Compound; Space group; Functional; Hill-averaged shear modulus GH [GPa]; VRH Young's modulus [GPa]; Elastic tensor component C11 [GPa]; Elastic tensor component C12 [GPa]; Elastic tensor component C13 [GPa]; Elastic tensor component C33 [GPa]
CrCoAs; #129; PET-OMat-S (machine-learned potential); 63.25; 144.2; 120.4; 10.41; 32.80; 256.8